Calculated properties

LDA on r2SCAN+rVV10 geometries run on a free-standing (001) film of 12 cation layers cut from polar orthorhombic (Pca21) ZrO2, polar axis c, with 1 × (F⁻ added on the positive face and O replaced by F on the negative face) per 27 Å² cell (remark: not checked against measurements; rough, as the bare film leaves this phase) finished: energy change relative to the clean slab per surface charge pair added, with HF uptake and H2O release (negative if favourable) = -2.679 eV
r2SCAN+rVV10 run on free-standing wz-AlN(0001) (bulk space group P6_3mc, thickness of 6 cation layers), 2×2 cell, with 1 × (F⁻ added on the positive face and H⁺ added on the negative face) per 33 Å² cell, faces named by its polarization as cut (remark: not checked against measurements; the film left that phase as it relaxed, and what it became depends on the search; the bare film is only metastable) finished: E_ads per charge pair put on the faces of the bare film by taking up HF (negative if favourable) = -9.010 eV
LDA on r2SCAN+rVV10 geometries run on isolated slab with 6 metal-atom layers built from bulk ferroelectric Pca21 HfO2 in the (010) orientation, polar axis ∥ c, double-sided H2O adsorption at 3 per 26 Å² per face (remark: the same calculation in r2SCAN+rVV10 missed its lab check; the bare film is only metastable) finished: mean H2O uptake energy per molecule, relative to the adsorbate-free film (negative if downhill) = -1.753 eV
PBEsol on r2SCAN+rVV10 geometries run on isolated slab with 8 metal-atom layers built from bulk ferroelectric Pca21 Hf0.5Zr0.5O2 in the (101) orientation, polar c axis, alternating Hf/Zr planes, 1 × (O → NH) per 37 Å² surface cell on each side (remark: not checked against measurements; includes the effect of the field from its faces' net charge; the bare film is only metastable; it may have no barrier to the lower form; only metastable) finished: E(products) − E(reactants) per O replaced by NH when the bare slab reacts with NH3 and liberates H2O = 0.859 eV